| compound | space group | system | method | remark | ε$_s$ |
|---|---|---|---|---|---|
| CsK4CuO2Se | P4/mmm | -0.75% uniaxial strain along [001] | DFT-PBEsol | doubtful | 9 |
| Cs$_2$CaCd$_2$S$_4$ | C2/m, No. 12 | uniaxial strain ε = -2.4% along [100] | DFT-PBEsol | - | 11 |
| CdTlAs$_3$O$_6$ | R3, No. 146 | - | DFT-r2SCAN | - | 9 |
| K$_2$AgF$_3$ | Immm, No. 71 | - | DFT-PBEsol | - | 11 |
| Mg$_2$Zn$_3$Te$_5$ | I$\bar{4}$m2, No. 119 | - | DFT-PBEsol | - | 10 |
| CaTlSbCl$_6$ | P312, No. 149 | - | DFT-PBEsol | - | 13 |
| La$_2$HfZrO$_7$ | Cm, No. 8 | - | r2SCAN+D3(BJ)-ATM | - | 11 |
| YNbO$_4$ | Cmc2$_1$, No. 36 | - | DFT-r2SCAN | - | 37 |
| CsRbCa$_2$P$_2$ | P4mm, No. 99 | - | DFT-PBEsol | - | 13 |
| Be$_4$Se$_3$O | P$\bar{4}$3m, No. 215 | - | DFT-PBEsol | - | 10 |
| ScGa5N6 | P3m1 | - | DFT-PBEsol | - | 11 |
| 2H-AgAlO$_2$ | - | uniaxial strain ε = +2% along [0001] | DFT-r2SCAN | - | 10 |
| Ba$_2$InAlO$_5$ | Imma, No. 74 | - | DFT-r2SCAN | - | 15 |
| LiLa$_2$CuO$_2$S$_2$ | P$\bar{4}$m2, No. 115 | under biaxial strain of +1.6% in the (100) plane | r2SCAN+D4 | - | 20 |
| Li$_2$CdSiSe$_4$ | I$\bar{4}$, No. 82 | - | r2SCAN+D3(BJ) | - | 8 |
| CsHS | P21/m | on the lattice of CsHSe | DFT-r2SCAN | - | 8 |